{"compound": "F-terminated Si(111) (one F per surface Si atom)", "system": "band of the Si-F stretch of F bonded to Si (one mode per cell), simulation cell of 1.2 nm²", "method": "rev-vdW-DF2", "remark": "an idealized termination", "ω_harm [cm-1]": 859}
{"compound": "added hydrogen atom in amorphous WSi2", "system": "zero-point energy omitted, average of the model structures", "method": "r2SCAN", "remark": "not checked against measurements; a cell of the glass isn't fully settled; the chain of hops may not join up in DFT; for H in metallic glasses such barriers are mostly above the measured ones; a learned potential made the glass", "energy barrier to permeation per permeating atom measured from gas-phase H2 [eV]": 1.09, "diffusion energy barrier [eV]": 1.05}
{"compound": "surface reaction TaCl2_ads + H_ads → TaCl_ads + HCl_ads on Si-terminated TaSi2(10-12)", "method": "rev-vdW-DF2", "remark": "this method missed its lab check", "E_act vs. separately adsorbed reactants [eV]": 1.54}
{"compound": "gas-phase ion-pair formation e⁻ + SnF4(NHMe2) → SnF4⁻ + HNMe2⁺ + e⁻", "method": "B2GP-PLYP-D3(BJ)//ωB97X-D3(BJ)", "remark": "not checked against measurements", "thermochemical threshold at 0 K [eV]": 7.20}
{"compound": "TiN(111), with a full layer of O in the places of the next N, and H on one O in three, carrying the product of Mo(CO)6 → Mo(CO)5* + CO", "system": "reaction Mo(CO)5* + H2 → MoH(CO)5* + H* (with that H on an atom that held the fragment), supercell area of 0.93 nm²", "method": "r2SCAN+rVV10", "remark": "other bonds change too; the precursor's own reaction is doubtful", "length of the new H-O bond in the product [Å]": 1.02, "length of the new Mo-H bond in the product [Å]": 1.82}
{"compound": "Cu_5 on clean TaC(100)", "system": "unreacted with the surface", "method": "PBEsol", "remark": "the same calculation in r2SCAN+rVV10 missed its lab check", "energy of the heaped or upright form less the flat-lying form [eV]": -0.09}
{"compound": "Si–Si bond scission by aqueous HF2⁻ in Si(SiH3)(SnH3)(OH)-SiH3 (SiGeSn cluster model)", "system": "explicit solvation by 3 further H2O, 1 mol dm⁻³ etchant, associative mechanism as an alternative to the lowest route found", "method": "r2SCAN-D4/SMD//B3LYP-D4", "remark": "this method missed its lab check; rough, as a constrained structure stands in for a saddle", "Δ‡G at 25 °C (greatest increase from the reactants or any preceding local minimum) [kJ/mol]": 89.8}
{"compound": "gaseous Ge(OH)(dmap)", "system": "name: (1-dimethylamino-2-propoxo)(hydroxo)germanium", "method": "r2SCAN-D4//ωB97X-D3(BJ)", "remark": "not checked against measurements; the ion is at best metastable", "VDE of the rearranged anion [eV]": 0.84}
{"compound": "reaction Ti(N(CH3)2)2Cl* + AlH3Cl* → TiH(N(CH3)2)2Cl* + AlH2Cl* on Al-terminated γ-TiAl(110)", "method": "optB88-vdW//rev-vdW-DF2", "remark": "this method puts whole depositions too far uphill; a bond is so stretched that an adsorbate may be little more than its pieces", "ΔE_r (each adsorbed species calculated separately) [eV]": -0.17}
{"compound": "gas-phase dissociative ionization e⁻ + SiCpF2 → SiF2⁺ + Cp + 2 e⁻", "method": "PBE0-D3(BJ)//ωB97X-D3(BJ)", "remark": "not checked against measurements", "thermochemical threshold at 0 K [eV]": 11.78}
{"compound": "a single Ir adatom on Al(111)", "method": "PBEsol", "remark": "the same calculation in r2SCAN+rVV10 missed its lab check on barriers; the adatom is metastable, as it's lower once it enters or rearranges the surface", "hopping diffusion barrier E_hop along the lowest-barrier direction [eV]": 0.244, "adatom–substrate atom exchange barrier [eV]": 0.190}
{"compound": "polar orthorhombic (Pca21) Hf0.5Zr0.5O2 with Ge on 3.12% of the cation sites and Ti on 3.12% of the cation sites", "system": "cell and ions relaxed to zero stress, single Hf15Zr15GeTiO64 SQS cell, single-domain state, 1 along the long axis, 3 along P measured from the fluorite phase", "method": "HSE06", "remark": "not checked against measurements", "piezoelectric strain constant d33 [pm/V]": -2.1, "piezoelectric strain constant d31 [pm/V]": -9.7, "piezoelectric strain constant d32 [pm/V]": -1.7, "piezoelectric strain constant d15 [pm/V]": -9.1, "piezoelectric strain constant d24 [pm/V]": 8.4, "effective thin-film piezoelectric constant d33,f, clamped in plane, along c [pm/V]": -4.38}